{"formula": "HfZr2S2Se4", "sg": "P3m1", "case": "-1.5% biaxial strain in the (0001) plane", "xc": "r2SCAN+D3(BJ)", "strain along the (0001) plane normal [%]": 0.650}
{"formula": "Hf3S2Se2Te2", "sg": "P3m1", "case": "-2.25% biaxial strain in the (0001) plane", "xc": "r2SCAN+D3(BJ)", "strain along the (0001) plane normal [%]": 1.071}
{"formula": "ordered AlP0.5As0.5", "sg": "P3m1", "case": "+2.4% biaxial strain in the (0001) plane", "xc": "DFT (r2SCAN)", "strain along the (0001) plane normal [%]": -1.017}
{"formula": "ScAuO2", "sg": "P6_3/mmc", "case": "-1% biaxial strain in the (0001) plane", "xc": "DFT (PBEsol)", "strain along the (0001) plane normal [%]": 0.616}
{"formula": "Sc2InAl2N5", "sg": "R-3m", "case": "-3.6% biaxial strain in the (0001) plane", "xc": "DFT (r2SCAN)", "strain along the (0001) plane normal [%]": 1.348}
{"formula": "NiAs-type MgSe", "sg": "P6_3/mmc", "case": "-1.5% biaxial strain in the (0001) plane", "xc": "DFT (r2SCAN)", "strain along the (0001) plane normal [%]": 0.571}
{"formula": "Ag2TlBiCl6", "sg": "R3", "case": "+3% biaxial strain in the (0001) plane", "xc": "DFT (r2SCAN)", "strain along the (0001) plane normal [%]": -4.543}
{"formula": "GeSi2", "sg": "P-3m1", "case": "+1.5% biaxial strain in the (0001) plane", "xc": "DFT (r2SCAN)", "strain along the (0001) plane normal [%]": -0.520}
{"formula": "GeBi4Te7", "sg": "P-3m1", "case": "-2% biaxial strain in the (0001) plane", "xc": "r2SCAN+rVV10", "strain along the (0001) plane normal [%]": 2.169}
{"formula": "ordered PtS0.75Se1.25", "sg": "P3m1", "case": "+1% biaxial strain in the (0001) plane", "xc": "r2SCAN+D3(BJ)", "strain along the (0001) plane normal [%]": -2.228}
{"formula": "GaBNAs", "sg": "P-6m2", "case": "-2% biaxial strain in the (0001) plane", "xc": "HSE06+D3", "strain along the (0001) plane normal [%]": -0.146}
{"formula": "Sr2CaO3", "sg": "P-3m1", "case": "-0.5% biaxial strain in the (0001) plane", "xc": "DFT (r2SCAN)", "strain along the (0001) plane normal [%]": 0.319}
{"formula": "Li3MoO3F3", "sg": "R3", "case": "+2% biaxial strain in the (0001) plane", "xc": "DFT (r2SCAN)", "strain along the (0001) plane normal [%]": -0.951}
{"formula": "GaAlAsSb", "sg": "R3m", "case": "-3% biaxial strain in the (0001) plane", "xc": "DFT (r2SCAN)", "strain along the (0001) plane normal [%]": 1.469}
{"formula": "SnSb2Te4", "sg": "R-3m", "case": "-1.2% biaxial strain in the (0001) plane", "xc": "r2SCAN+rVV10", "strain along the (0001) plane normal [%]": 1.315}
{"formula": "wurtzite AlSb", "case": "+1.5% biaxial strain in the (0001) plane", "xc": "DFT (r2SCAN)", "strain along the (0001) plane normal [%]": -0.626}
{"formula": "CsZn2BO3Cl2", "sg": "R32", "case": "-1.5% biaxial strain in the (0001) plane", "xc": "hybrid DFT (HSE06)", "strain along the (0001) plane normal [%]": 1.889}
{"formula": "Mg2SSe", "sg": "R-3m", "case": "-2% biaxial strain in the (0001) plane", "xc": "DFT (r2SCAN)", "strain along the (0001) plane normal [%]": 1.029}
{"formula": "palmierite-type Ba3V2O8", "case": "-0.5% biaxial strain in the (0001) plane", "xc": "DFT (r2SCAN)", "strain along the (0001) plane normal [%]": 0.347}
{"formula": "GaAl4AsSb4", "sg": "R3m", "case": "+1.5% biaxial strain in the (0001) plane", "xc": "DFT (PBEsol)", "strain along the (0001) plane normal [%]": -0.892}
{"formula": "TiSiC2", "sg": "R3m", "case": "+1% biaxial strain in the (0001) plane", "xc": "DFT (r2SCAN)", "strain along the (0001) plane normal [%]": -0.494}
{"formula": "wurtzite CdSe", "case": "-1.5% biaxial strain in the (0001) plane", "xc": "DFT (PBEsol)", "strain along the (0001) plane normal [%]": 1.363}
{"formula": "GeSi5", "sg": "P3m1", "case": "-2.25% biaxial strain in the (0001) plane", "xc": "DFT (r2SCAN)", "strain along the (0001) plane normal [%]": 0.921}
{"formula": "ordered Hf0.5Ti0.5S2", "sg": "P-3m1", "case": "+2.4% biaxial strain in the (0001) plane", "xc": "r2SCAN+D3(BJ)", "strain along the (0001) plane normal [%]": -1.090}